Calculated properties

rev-vdW-DF2 predicts that intermetallic MgPt₆Sn [P4/mmm, tetragonal] has an average DOS within approximately ±0.4 eV of the Fermi level of 0.622 states/eV per atom.